First-principles data

Ca5Y4Os3O18 (space group #7) by r2SCAN => density 6.11 g/cm³, cohesive energy 6.20 eV/atom
Hg8VMo7O32 (space group P2) by r2SCAN => density 7.18 g/cm³, energy above competing phases 26 meV/atom, cohesive energy 4.45 eV/atom
Ba3SrZrW3O6N6 (space group #9) by r2SCAN+rVV10 => density 7.76 g/cm³, energy above competing phases 81 meV/atom, cohesive energy 6.36 eV/atom
NaPt4Si4 (space group #97), ISPIN = 1 by r2SCAN => density 9.40 g/cm³, cohesive energy 5.27 eV/atom, states at Fermi level 0.334 per eV per atom
Rb2Ca3Si4Te4O24 (space group #148) by r2SCAN+rVV10 => density 4.69 g/cm³, energy above competing phases 38 meV/atom, cohesive energy 5.11 eV/atom
LaPrHo2Sb2Se2 (space group #139) by PBEsol => density 7.58 g/cm³, energy above competing phases 32 meV/atom, states at Fermi level 0.35 per eV per atom
Cu3In (space group Pm-3m) by r2SCAN => density 9.17 g/cm³, energy above competing phases 51 meV/atom, cohesive energy 3.50 eV/atom, states at Fermi level 0.28 per eV per atom
Mo3B2 (space group #127) by r2SCAN => density 9.04 g/cm³, energy above competing phases 19 meV/atom, cohesive energy 6.24 eV/atom, states at Fermi level 0.47 per eV per atom [measured: density 9.07 g/cm³ (tetragonal, theoretical density from lattice)]
Li8MgNi (space group #166) by r2SCAN => density 1.19 g/cm³, energy above competing phases 10 meV/atom, cohesive energy 1.92 eV/atom, states at Fermi level 0.49 per eV per atom
LaCo (space group #166) by r2SCAN => density 6.38 g/cm³, cohesive energy 4.35 eV/atom, states at Fermi level 0.698 per eV per atom
RbF (space group #194) by r2SCAN => density 3.87 g/cm³, energy above competing phases 36 meV/atom, cohesive energy 3.65 eV/atom [measured: RbF (Fm-3m): cohesive energy 3.7 eV per atom (from formation heats); RbF (NaCl structure, Fm-3m): density 3.8665 g/cm³]
Ru2ZrSi (space group #225) by r2SCAN => density 9.06 g/cm³, energy above competing phases -1 meV/atom, cohesive energy 6.53 eV/atom
HfTi5CN5 (space group #156), ISPIN = 1 by r2SCAN => density 6.94 g/cm³, cohesive energy 6.89 eV/atom, states at Fermi level 0.364 per eV per atom
TbMg2 Laves phase by r2SCAN => density 4.42 g/cm³, energy above competing phases 5 meV/atom, states at Fermi level 0.97 per eV per atom
Bi3Ga4S4 (space group P312) by rev-vdW-DF2 => density 5.55 g/cm³, energy above competing phases 52 meV/atom
Bi12NiGa11O48 (space group #65) by HSE06 => density 8.15 g/cm³